HSE06 on r2SCAN geometries gives an O atom (bonded to 3 In and 1 Zn; 2.59 Å from the defect) at an O vacancy holding two H (charge +2; as one H on metal and a hydroxyl; the missing O was bonded to 2 In and 1 Zn; nearest metals In at 2.1 Å, Zn at 2.1 Å, In at 2.2 Å, Ga at 2.9 Å and Zn at 3.4 Å) in non-crystalline InGaZnO₄ formed by cooling at 3 kelvin per picosecond (remark: such values missed their lab check; a learned potential made the glass) a quadrupole coupling C_Q of ¹⁷O of -2.68 MHz.